Computed values

formula; space group; system; functional; remark; result
reaction of [Si(OH)4] with C2H5NO2 in water to give [Si(C2H4NO2)(OH)3] and H2O; -; ligand, in any protonation state: acetohydroxamate; ωB97M-V/C-PCM//B3LYP-D4 with no outer waters; not checked against measurements, and ωB97M-V/SMD's mean absolute error on binding constants is 8.1 log units; log K at 25 °C -2.2
O-vacancy defect near the interface of an amorphous Al2O3 film on amorphous InGaZn4O7; -; interface 2, depth 3.9 Å into a-Al2O3, first shell of 4 Al, Fermi energy at the a-InGaZn4O7 VBM, molecular O2 as reference; DFT (r2SCAN); "one site in one model; a nearby site is lower; a lower state of another sort isn't counted; a lower structure may be missing; not checked against measurements"; defect formation energy E_f for q = +2 0.66 eV
quartz (O2Si); P3_221; aluminum–nitrogen complex (Al_Si–N_O), charge 0, C1 symmetry, atom: the defect's Al, with 3 O and 1 N as neighbours; DFT (r2SCAN); -; "single-atom spring constant k_max along the stiffest direction with all other atoms clamped 39.8 eV/Å²; intermediate principal value of the onsite force-constant tensor Φ_ii (all other atoms clamped) 35.5 eV/Å²; minimum principal value of the onsite force-constant tensor Φ_ii (all other atoms clamped) 15.9 eV/Å²"
CuAu-ordered AlAs2Ga; P-4m2; substitutional ruthenium impurity at the gallium site (Ru_Ga), atomically ordered alloy; r²SCAN with HSE06 band edges; less sure for a partly filled d or f shell; "donor level (+1/0) above E_v 0.88 eV; donor level (+1/0) below E_c 0.97 eV; acceptor level (0/-1) above E_v 1.32 eV; acceptor level (0/-1) below E_c 0.52 eV"
gas-phase reaction BCl2(SH) → BCl2 + SH; -; -; PBE0-D3(BJ); not checked against measurements; "bond dissociation enthalpy (BDE) at 298 K 432.6 kJ/mol; ΔrS(298 K, 1 bar) 155 J/(mol K)"
surface-fluorinated wurtzite ZnO(10-10), θ(F) = 11.9 nm⁻²; -; reaction Zn(N2H4)* + N2H4(g) → Zn(N2H4)2* at a top Zn atom (originally bonded to 4 F and 1 O), simulation cell with a 1.34 nm² cross-section parallel to the surface; ωB97M-V//r²SCAN+rVV10; "not checked against measurements; a state may be metastable; the surface is metastable, as it has a lower form"; ΔE_rxn for the ligand-uptake step -1.56 eV
short-circuited TiN(111)/Hf0.5Zr0.5O2(001)/TiN(111) capacitor with a polar Pca2_1 film and Ti-terminated electrodes; -; t = 8 cation layers, ordered alloy, B1 TiN strain-matched to the film, abrupt monodomain model, P = 0 for cubic fluorite, 1/2 excess F per outermost cation at the top interface, P pointing from top to bottom; RPBE on r²SCAN+rVV10 geometries; the same calculation in HSE06 missed its lab check; "electron SBH at the interface on the tail side of the polarization vector 0.49 eV; electron barrier Φ_e at the interface with positive bound polarization charge 0.47 eV; hole barrier height for polarization directed away from the interface 3.64 eV; depth of the valence-band maximum below the electrode Fermi level (P toward the interface) 3.66 eV"
breakdown of CH2CC already adsorbed on copper (111) into CH2* and C2*; -; -; RPBE//rev-vdW-DF2; -; forward activation barrier from the adsorbed reactant 2.12 eV
saddle point for gas-phase formation of CH3SiH2SiH(CH3)CH3 from SiH(CH3)3 and SiH2 by insertion; -; singlet pathway; ωB97X-D3(BJ); -; "r(Si–C) for the bond being broken 2.15 Å; Mayer bond order of the breaking Si–C bond 0.57; interatomic distance of the nascent Si-Si bond 2.41 Å; Mayer bond-order index for the developing Si-Si bond 0.73; r(Si–C) for the bond being formed 2.21 Å; forming-bond Si-C Mayer BO 0.59"
anatase-phase TiO2 with 1 B substituted for Ti and 1 H inserted interstitially in a cell of 8 formula units; -; stress-free P1 structure, lowest-energy arrangement identified, parent anatase axes, a ≤ b; PBEsol on r²SCAN+rVV10 geometries; this method missed its lab check; "electronic dielectric constant along a 6.01; ion-clamped dielectric constant along b 6.30; c-axis electronic dielectric constant 5.52"
bare cobalt(0001); -; "reaction Ru(EtCp)2 → C14H17Ru* + H* (by C-H scission; Ru(EtCp)2 = bis(ethylcyclopentadienyl)ruthenium) at a full inhibitor layer of acetylacetone (enol) (bound by Hacac → C5H7O2* + ½ H2; 2.7 per nm²), 10 Pa gas pressure, 1.47 nm² cell"; transition-state theory on r²SCAN+rVV10; "not checked against measurements; assumes that the H is carried off; the inhibitors move aside, over an unknown barrier; with estimated vibrations"; "base-10 logarithm of the per-site net rate in s⁻¹ at 150 °C, assuming no competing reactions -23.4; base-10 logarithm of the per-site net rate in s⁻¹ at 250 °C, assuming no competing reactions -19.2; base-10 logarithm of the per-site net rate in s⁻¹ at 350 °C, assuming no competing reactions -16.3"
SiO2 on (001) silicon; -; Si dangling bond (backed by three Si, a model of the Pb1 centre) near the interface, 0.6 Å into the Si from interface 2, total charge 0, reaction: Si-H + HF → Si-F + H2; HISS + transition-state theory with a kT/h prefactor; "one path at one site in one model; the products have a lower arrangement; not checked against measurements"; "log10 of the backward rate constant in s⁻¹, including ZPE correction, at 125 °C -14.3; log10 of the backward rate constant in s⁻¹, including ZPE correction, at 400 °C -3.0"